the reaction Al(hfac)(CH3)2* → Al(hfac)(CH3)* + CH3* on Rh(100) (hfac: hexafluoroacetylacetonate) was studied in rev-vdW-DF2 (remark: this method puts whole depositions too far uphill), where its Δ_rE for separately adsorbed species equals -0.66 eV.
Within optB88-vdW//rev-vdW-DF2, the reaction HI* → H* + I* on Ir(111) precovered with 1.9 (Cp) per nm² (surface cell area 1.61 nm²) (remark: not checked against measurements; the layer rearranges into a lower form than its reference; the layer has a lower arrangement that the search missed) is found to have a Δ_rE for separately adsorbed species of -1.72 eV.
Within optB88-vdW//rev-vdW-DF2, CHCC(ads) → CHC(ads) + C(ads) on Al-terminated NiAl(100) (remark: not checked against measurements) is found to have a Δ_rE for separately adsorbed species of -0.11 eV.
The reaction Si-C + H2S → Si-SH + H-C of one molecule with one Si-C bond in hydrogenated amorphous silicon-carbon alloy (a-SiC:H) with 42 at.% H (model composition Si₄₀C₄₄H₆₀) (attack at Si in 4-fold C coordination, breaking a typical 1.9 Å bond to C, which has 2 H and 2 Si nearest neighbors and bond angles of 106°, 108° and 109° with that bond) was studied in r²SCAN+rVV10 (remark: this method missed its lab check on reaction energies; the glass is a bond-switching model), where its reaction energy relative to the gas-phase molecule and the pristine glass (negative = exothermic) equals 2.27 eV.
Within r²SCAN+rVV10//rev-vdW-DF2, SiH₄(ads) → SiH₃(ads) + H(ads) on acetylacetonate-covered Ru(101̄5) (1.8 ligands/nm²) (1.69 nm² cell, acac: acetylacetonate) (remark: not checked against measurements; an adsorbed state may be short-lived; it may split as it lands) is found to have a Δ_rE for separately adsorbed species of -0.29 eV.
Within optB88-vdW//rev-vdW-DF2, the reaction H2* → 2 H* on Ru/Si-terminated CsCl-type RuSi(110) precovered with 6.2 P per nm² (surface cell area 0.97 nm²) (remark: not checked against measurements) is found to have a Δ_rE for separately adsorbed species of 0.07 eV.
The reaction Si-O + HBr → Si-Br + H-O of one molecule with one Si-O bond in organosilicate glass (SiCOH) with one methyl group to three Si (modelled as Si30C10O55H30) (lowest found in a search over such bonds) was studied in r²SCAN+rVV10 (remark: this method missed its lab check on reaction energies; the glass is a bond-switching model), where its reaction energy relative to the gas-phase molecule and the pristine glass (negative = exothermic) equals -0.34 eV.
Within r²SCAN+rVV10, the reaction O-SiH3* + OH → O-SiH2* + H2O (hydrogen abstraction by a radical; following O-H* + SiH3(NiPr2) → O-SiH3* + HNiPr2; the grafted Si is bonded to one O of the surface) on hydroxylated α-cristobalite SiO₂(101) (single silanols, 4.9 OH/nm²) (1.63 nm² supercell) (remark: not checked against measurements) is found to have a ΔE_rxn (separated reactants → separated products) of -1.19 eV, a reaction energy from isolated reactants to adsorbed products (before desorption) of -1.84 eV and a gaseous product desorption energy of 0.64 eV.
Within r²SCAN+rVV10, the reaction SiCl3* → SiCl2* + Cl* (further dissociation; following Si2Cl6 → SiCl3* + SiCl3*; the grafted Si is bonded to one O of the surface; SiCl3 = trichlorosilyl) on pristine α-Al₂O₃(0001) (1.37 nm² surface cell) (remark: not checked against measurements; the initial surface has a lower form) is found to have a Δ_rE of -1.75 eV.
The reaction Zn-O + HF → Zn-F + H-O of one molecule with one Zn-O bond in ZnSnO₃ in non-crystalline form (lowest value found among bonds of this type) was studied in PBE0-D3(BJ) on r²SCAN+rVV10 geometries (remark: the same calculation in r2SCAN+rVV10 missed its lab check on reaction energies; a learned potential made the glass; the search is unsure in glasses with a metal; the attacked bond doesn't fully break; includes a lasting rearrangement of the glass), where its reaction energy relative to the gas-phase molecule and the pristine glass (negative = exothermic) equals -1.65 eV.
the reaction Hf(N(CH3)2)Cp(NH)* → Hf(HN(CH3)2)CpN* on Hf/N-terminated HfN(100) was studied in RPBE//rev-vdW-DF2 (remark: this method puts whole depositions too far uphill), where its Δ_rE for separately adsorbed species equals 1.73 eV.
Within RPBE//rev-vdW-DF2, CH₃NCH(a) → CH₃NC(a) + H(a) on RuAl(110)-Al/Ru (remark: not checked against measurements) is found to have a Δ_rE for separately adsorbed species of -0.23 eV.
Within RPBE//rev-vdW-DF2, the reaction ZrCpCl2* + Al(CH3)2Cl2* → Zr(CH3)CpCl2* + Al(CH3)Cl2* on Al-terminated D023-ZrAl3(110) (remark: this method puts whole depositions too far uphill) is found to have a Δ_rE for separately adsorbed species of 0.46 eV.
The etch step (*As)2(*Br)2InBr → the surface without it + InBr3(g) (InBr3 leaving; once the site has reacted with 3 Br2) on clean In₀.₅Ga₀.₅As(110) (1.46 nm² surface cell) was studied in RPBE//r²SCAN+rVV10 (remark: not checked against measurements; the alloy is an ordered stand-in), where its energy of reaction with the products at infinite separation equals -0.36 eV.
Within rev-vdW-DF2, the reaction Sc(CH3C(O)CHC(CH2)O)(acac)2* → Sc(acac)2* + CH3C(O)CHC(CH2)O* on Sc/Si-terminated ScSi(010) (axes c < a < b) (acac: acetylacetonate) (remark: this method puts whole depositions too far uphill) is found to have a Δ_rE for separately adsorbed species of -0.99 eV.
The reaction Al-O + H2O → Al-OH + H-O of one molecule with one Al-O bond in LaAlO₃ in non-crystalline form (average of 3 typical bonds) was studied in r²SCAN+rVV10 (remark: this method missed its lab check on reaction energies; a learned potential made the glass; the search is unsure in glasses with a metal; many such bonds gave no path; at some sites the attacked bond doesn't fully break), where its reaction energy relative to the gas-phase molecule and the pristine glass (negative = exothermic) equals 0.31 eV.